First-principles data

Crystal  Space group  System  Functional  Remark  Result
PtTe2  P-3m1  +1% uniaxial strain along [11-20], other dimensions held  PBEsol+SOC  -  density of states within about 0.2 eV of the Fermi level 0.444 states/eV per atom; mean Fermi velocity 4.948 10⁵ m/s
Pd4Au  Immm  +1.5% biaxial strain in the (010) plane  hybrid DFT (HSE06)  -  theoretical band gap 0.00 eV
hexagonal diamond elemental tin  P6₃/mmc, #194  (0001) biaxial strain, ε = -1.5%  DFT (LDA)  -  density of states within about 0.2 eV of the Fermi level 0.075 states/eV per atom
zirconium chromium nitride Zr₂CrN  R-3m, #166  -  DFT (r2SCAN)  -  density of states within about 0.2 eV of the Fermi level 0.587 states/eV per atom; mean Fermi velocity 3.578 10⁵ m/s; spin polarisation near the Fermi level 16.00 %; largest spin moment on one atom 4.013 μB
lithium rubidium mercury telluride LiRbHgTe  F-43m, #216  -  B3LYP  -  theoretical band gap 2.42 eV
Bi₂Se₂IBr  Pm, #6  +1.6% uniaxial strain parallel to [001]  DFT (LDA)  -  lowest optical phonon at the zone centre (negative if imaginary) 40.18 cm⁻¹
Mo-Hf-Fe-Al compound MoHfFeAl  P4mm, #99  -  DFT (r2SCAN)  -  magnetic moment 0.43 μB per atom
Cu2ZnSnS4  I-42m  -  DFT (LDA)  doubtful: the gap is so narrow that the bands may be crossed or inverted  theoretical band gap 0.05 eV
tantalum tungsten boride TaW₂B₆  R-3m, #166  -  DFT (r2SCAN)  doubtful: the cell and its end members may not have kept one structure  energy of mixing from TaB2 and WB2 in the P6/mmm structure -17.79 meV/atom
strontium gold arsenide Sr₂AuAs  Fm-3m, #225  -  DFT (r2SCAN)  -  lowest optical phonon at the zone centre (negative if imaginary) 64.70 cm⁻¹; mean lattice thermal conductivity at 300 K 1.330 W/(m K); mean lattice thermal conductivity at 300 K with a single isotope of each element 1.332 W/(m K)
ZnGaAsS  R3m, #160  -  PBEsol on HSE06 bands + SOC  -  hole mobility at 300 K (in the basal plane) 390.9 cm²/(V s); hole mobility at 300 K (along c) 53.11 cm²/(V s); hole mobility at 300 K (in the strained plane, on average) 390.9 cm²/(V s); hole mobility at 300 K (normal to the strained plane) 53.11 cm²/(V s)
hafnium zirconium titanium oxide HfZr₂TiO₈  I-42m, #121  -  DFT (r2SCAN)  -  lowest optical phonon at the zone centre (negative if imaginary) 105.2 cm⁻¹
Cu₂Ga₄As₂Se₃S  C2, #5  -  DFT (r2SCAN)  -  volume 21.6 Å³ per atom
lutetium gallium niobium oxide LuGaNb₂O₈  Cm, #8  -  DFT-PBEsol  -  electron effective mass 1.27 electron masses
Rb₂PdTeSe  Imm2, #44  -  r2SCAN+D3(BJ)-ATM  -  static dielectric constant 9.3
MgSr2Zn  P4/mmm  -  DFT (r2SCAN)  -  volume 32.9 Å³ per atom